First-principles data

formula  case  method  remark  result
hydroxylated (-111) surface of monoclinic HfO2 with terminal and bridging OH coverages of 2.3 and 2.3 nm⁻², respectively  reaction OH* + BuSH → SBu* + H2O (BuSH = butanethiol), 10 Pa gas pressure, 1.31 nm² cell  transition-state theory on r²SCAN+rVV10  this method missed its lab check on sticking probabilities; a lower path may exist; with estimated vibrations  log10 of the prefactor of the reaction from the adsorbed state in s⁻¹ (250 °C) 12.6; log10 of the rate constant of the reaction from the adsorbed state in s⁻¹ (250 °C) 9.9
bare Ru(0001)  reaction MoCl5 → MoCl5* (between the inhibitors) at a full inhibitor layer of acetylacetone (enol) (bound by Hacac → C5H7O2* + ½ H2; 2.5 per nm²), 1.57 nm² cell, gas at 10 Pa  transition-state theory on r²SCAN+rVV10  not checked against measurements; from a constrained structure, not a true saddle; the adsorbed precursor is ionized, so this holds only at about one per cell; the inhibitors move aside, over an unknown barrier; the top may be a constrained point on the way into the layer; with estimated vibrations  log10 of the prefactor of the reaction from the adsorbed state in s⁻¹ (400 °C) 11.8
bare W(110)  reaction Hf(NMe2)4 → Hf(NMe2)3* + NMe2* (Hf(NMe2)4 = tetrakis(dimethylamido)hafnium) at a full inhibitor layer of octylphosphonic acid (bound by OctPO3H2 → PC8H18O3* + ½ H2; 5.4 per nm²), 1.48 nm² cell, gas at 10 Pa  transition-state theory on r²SCAN+rVV10  not checked against measurements; a surface atom is drawn up, over an unknown barrier; from a constrained structure, not a true saddle; its electronic state is in doubt; the inhibitors move aside, over an unknown barrier; with estimated vibrations  log10 of the prefactor of the reaction from the adsorbed state in s⁻¹ (250 °C) 8.2; log10 of the rate constant of the reaction from the adsorbed state in s⁻¹ (250 °C) -139.9
clean Cu(100)  reaction MoCl5 → MoCl4* + Cl* at a full inhibitor layer of butanethiol (bound by BuSH → C4H9S* + ½ H2; 5.9 per nm²), less one molecule per cell,, 10 Pa gas pressure, 1.01 nm² cell  transition-state theory on r²SCAN+rVV10  not checked against measurements; an inhibitor lifts off the surface, over an unknown barrier; from a constrained structure, not a true saddle; includes a rearrangement of the surface; the adsorbed precursor is ionized, so this holds only at about one per cell; the inhibitors move aside, over an unknown barrier; the reference layer relaxed to a lower form; the top may be a constrained point on the way into the layer; with estimated vibrations  log10 of the prefactor of the reaction from the adsorbed state in s⁻¹ (400 °C) 12.9; log10 of the rate constant of the reaction from the adsorbed state in s⁻¹ (400 °C) 1.9